Computed values

NiCoFe₃ in R3m, rhombohedral, (112̄0) surface, 3.7 Å film
functional: PET-OMat-S (machine-learned potential)
remark: not the ground state
surface formation energy: 2.34 J/m^2